| Crystal | Space group | Case | Functional | Remark | Result |
|---|---|---|---|---|---|
| LiNi2P2 (lithium nickel phosphide) | I4/mmm | neutral vacant Ni site (Va_{Ni}), 25-atom cell | DFT-PBEsol | - | near-Fermi-level density of states (DOS, window half-width ≈ 0.4 eV) 0.510 states/eV per atom |
| Co2CuAl2 | R-3m | neutral Cu vacancy, 35-atom cell | DFT-r2SCAN | - | average nearest-neighbor outward relaxation at the defect site -0.015 Å; largest displacement of a host atom 0.039 Å |
| VTe2H | R3m | sheet, 3 layers | TASK | - | calculated band gap Eg 1.05 eV |
| SrNiCuSi (strontium nickel copper silicide) | P-6m2 | - | PET-OMat-S (machine-learned potential) | - | elastic tensor component C44 14.94 GPa; ν_VRH 0.301; longitudinal sound speed in the polycrystalline material 4.691 km s⁻¹; shear sound speed (polycrystalline) 2.502 km s⁻¹; θD from the mean sound velocity 311.0 K |
| TiV3C2Ge2 | P3m1 | - | r²SCAN+SOC | - | near-Fermi-level density of states (DOS, window half-width ≈ 0.4 eV) 0.570 states/eV per atom |
| CoPtNi3Al3 | P4mm | (110) surface, 4.0 Å film | PET-OMat-S (machine-learned potential) | - | surface formation energy 1.74 J/m² |
| ordered Sn0.25Si0.25Ge0.5 | Pmc2_1 | neutral vacant Ge site (Va_{Ge}) (site 4 of 4), 32-atom cell | DFT-PBEsol | - | calculated HOMO-LUMO gap 0.000 eV |
| intermetallic Ag2Cu3 (100) | P4/mmm | 9.8 Å film | DFT-PBEsol | - | work function 4.30 eV |
| Y2Sc2Ge2N (100) | I4/mmm | 10.6 Å film | SOGGA | - | calculated band gap Eg 0.00 eV |
| NbAu | Cmme | (100) surface, 5.4 Å film | DFT-PBEsol | - | surface formation energy 2.01 J/m² |
| In2Ga4Te3S3 | - | sheet | DFT-HSE06 | doubtful | VBM depth below vacuum 6.07 eV |
| intermetallic TiCu2 (100) | Cmcm | 15.7 Å film | DFT-PBEsol | - | surface formation energy 2.41 J/m² |